compound	space group	case	functional	remark	maximum zone-center phonon frequency (no LO-TO splitting) [cm^-1]
LiCuBi2S6	R3	-	DFT (PBE)	without LO-TO splitting	303
TaNb3CB3	R3m	-	MACE-MPA-0 (machine-learned potential)	without LO-TO splitting	677
PtPdSi	No. 216	-	DFT (r2SCAN)	without LO-TO splitting	326
Al2PAs	No. 156	+1% biaxial strain parallel to (0001)	DFT (LDA)	without LO-TO splitting	459